Simulation summary

Formula	Theory	Remark	Result
film of WC(11-20) on K2Se3(110)	r²SCAN+rVV10	this method failed a lab check: work of separation	work of separation 1.99 J m⁻²
P63mc CdSe(10-10) on P-3m1 HfS2(0001)	r²SCAN+rVV10 with HSE06 band edges	-	valence band offset (CdSe relative to HfS2) 0.66 eV; conduction band offset (CdSe relative to HfS2) 0.27 eV
crystalline Ru3Ti on amorphous ZrO2 with 4.5 O/nm² between them	r²SCAN with HSE06 band edges	a learned potential made the glass; doubtful	Schottky barrier height for holes 3.642 eV
film of LaRhO3(100) on trigonal Si3N4(10-10)	r²SCAN+rVV10	-	work of separation 4.11 J m⁻²; shortest nearest-neighbour distance across the interface 1.65 Å; interface dipole (ID) -3.12 eV